First-principles data

α-cristobalite SiO2(101) with 4.9 NH2 per nm², etch step (*O)SiF3 + HF(g) + HF(g) → *OH + HF(g) + SiF4(g) (HF breaking the last Si-O back bond, with a second HF as the proton's relay; once the site has reacted with 2 HF), 1.63 nm² cell by rev-vdW-DF2//r2SCAN+rVV10 (remark: not checked against measurements; a better way to the gas may need less; the surface is metastable, as it has a lower form) → total desorption energy of the two gaseous products 1.00 eV